r2SCAN with a full core hole gives an O atom (neighbours Ga at 1.86 Å (which has 4 O), Ga at 1.94 Å (3 O), Zn at 1.94 Å (4 O); 3.08 Å from the defect) at an O vacancy (charge 0; the missing O was bonded to 1 Ga and 2 Zn; nearest metals Ga at 1.4 Å, Zn at 1.6 Å, Zn at 2.2 Å, Ga at 3.1 Å and Ga at 3.5 Å) in amorphous oxide of Ga and Zn in the atomic ratio 1:1 (convolved with a 1 eV broadening function, energies calibrated on the observed peak of ZnO) (remark: such values missed their lab check; a learned potential made the glass) an E_onset (O K-edge, σ = 0.25 Mb) of 532.20 eV, a centroid energy of the O K-edge absorption spectrum between 528 and 548 eV of 538.53 eV, an E_peak (O K-edge XAS, peak 1 of 2) of 534.2 eV and an O K-edge NEXAFS peak energy (2nd peak out of 2) of 536.3 eV. LAK with a full core hole on r2SCAN geometries gives an O atom (of a hydroxyl; neighbours Ga at 1.99 Å (which has 6 O), In at 2.21 Å (5 O), In at 2.51 Å (6 O); H at 0.982 Å; 0.98 Å from the defect) at interstitial H (charge +1; as a hydroxyl; nearest metals Ga at 2.4 Å, In at 2.6 Å, In at 2.7 Å, Zn at 2.8 Å and In at 3.0 Å) in amorphous multicomponent oxide with In, Ga and Zn cations in a mole ratio of 3:1:1 (convolved with a 1 eV broadening function, energies calibrated on the observed peak of ZnO) (remark: such values missed their lab check; a learned potential made the glass) an E_onset (O K-edge, σ = 0.25 Mb) of 533.36 eV, a centroid energy of the O K-edge absorption spectrum between 528 and 548 eV of 539.46 eV, an E_peak (O K-edge XAS, peak 1 of 2) of 536.6 eV and an O K-edge NEXAFS peak energy (2nd peak out of 2) of 539.7 eV. r2SCAN with a full core hole gives an O atom (neighbours Ga at 1.84 Å (which has 4 O), Ga at 1.87 Å (4 O), Ga at 1.88 Å (4 O)) in amorphous Ga-Zn oxide (Ga:Zn = 2:1) (defect-free, quenched sample 1, 1 eV broadening, energy scale calibrated to ZnO's measured peak) (remark: such values missed their lab check; a learned potential made the glass) an E_onset (O K-edge, σ = 0.25 Mb) of 533.39 eV, a centroid energy of the O K-edge absorption spectrum between 528 and 548 eV of 538.93 eV, an E_peak (O K-edge XAS, peak 1 of 3) of 535.2 eV, an O K-edge NEXAFS peak energy (2nd peak out of 3) of 538.4 eV and a position of the 3rd of 3 oxygen K-edge X-ray absorption peaks of 547.2 eV. LAK with a full core hole on r2SCAN geometries predicts that an O atom (neighbours In at 2.10 Å (which has 5 O), In at 2.12 Å (5 O), In at 2.33 Å (6 O), Zn at 2.46 Å (5 O)) in amorphous In-Zn oxide (In:Zn = 5:1) (defect-free, quenched sample 2, 1 eV broadening, energy scale calibrated to ZnO's measured peak) (remark: such values missed their lab check; a learned potential made the glass) has an E_onset (O K-edge, σ = 0.25 Mb) of 531.35 eV, a centroid energy of the O K-edge absorption spectrum between 528 and 548 eV of 537.96 eV, an E_peak (O K-edge XAS, peak 1 of 3) of 533.4 eV, an O K-edge NEXAFS peak energy (2nd peak out of 3) of 536.7 eV and a position of the 3rd of 3 oxygen K-edge X-ray absorption peaks of 544.3 eV. r2SCAN with a full core hole predicts that an O atom (neighbours Ga at 1.88 Å (which has 4 O), Ga at 1.89 Å (5 O), Ga at 1.93 Å (5 O)) in low-density a-InGaZnO4 model with ρ = 5.53 g·cm⁻³ (undefected host, quenched structure no. 7, broadening width 1 eV, energies corrected to reproduce the experimental peak in ZnO) (remark: such values missed their lab check; a learned potential made the glass) has an E_onset (O K-edge, σ = 0.25 Mb) of 532.86 eV, a centroid energy of the O K-edge absorption spectrum between 528 and 548 eV of 538.85 eV, an E_peak (O K-edge XAS, peak 1 of 2) of 534.8 eV and an O K-edge NEXAFS peak energy (2nd peak out of 2) of 539.1 eV. r2SCAN with half a core hole gives an O atom (neighbours Ga at 1.85 Å (which has 4 O), Ga at 1.87 Å (4 O), Ga at 1.91 Å (5 O); 2.41 Å from the defect) at an O vacancy (charge +2; the missing O was bonded to 1 In and 3 Ga; nearest metals Ga at 2.1 Å, Ga at 2.2 Å, Ga at 2.3 Å, In at 2.5 Å and Ga at 3.1 Å) in amorphous multicomponent oxide with In, Ga and Zn cations in a mole ratio of 1:4:1 (convolved with a 1 eV broadening function, energies calibrated on the observed peak of ZnO) (remark: such values missed their lab check; a learned potential made the glass; includes a lasting rearrangement of the glass) an E_onset (O K-edge, σ = 0.25 Mb) of 533.10 eV, a centroid energy of the O K-edge absorption spectrum between 528 and 548 eV of 539.44 eV, an E_peak (O K-edge XAS, peak 1 of 2) of 535.7 eV and an O K-edge NEXAFS peak energy (2nd peak out of 2) of 537.8 eV. r2SCAN with half a core hole gives the mean spectrum of 8 random O atoms in amorphous Ga-Zn oxide (Ga:Zn = 1:2) (defect-free, quenched sample 5, 1 eV broadening, energy scale calibrated to ZnO's measured peak) (remark: such values missed their lab check; a learned potential made the glass) an E_onset (O K-edge, σ = 0.25 Mb) of 532.39 eV, a centroid energy of the O K-edge absorption spectrum between 528 and 548 eV of 539.02 eV and a photon energy at the only peak of the oxygen K-edge X-ray absorption spectrum of 536.1 eV. LAK with a full core hole on r2SCAN geometries predicts that an O atom (neighbours In at 2.12 Å (which has 6 O), In at 2.16 Å (5 O), In at 2.20 Å (7 O), In at 2.27 Å (6 O)) in amorphous In-Ga oxide (In:Ga = 2:1) (defect-free, quenched sample 2, 1 eV broadening, energy scale calibrated to ZnO's measured peak) (remark: such values missed their lab check; a learned potential made the glass) has an E_onset (O K-edge, σ = 0.25 Mb) of 531.65 eV, a centroid energy of the O K-edge absorption spectrum between 528 and 548 eV of 538.52 eV, an E_peak (O K-edge XAS, peak 1 of 3) of 533.3 eV, an O K-edge NEXAFS peak energy (2nd peak out of 3) of 538.2 eV and a position of the 3rd of 3 oxygen K-edge X-ray absorption peaks of 545.6 eV.